DD-RSH-CAM with spin-orbit coupling run on ordered In₀.₇₅Al₀.₂₅N (Pmn2₁, orthorhombic) finished: computed DD-RSH-CAM Eg(min. direct) − Eg(fundamental) = 0.00 eV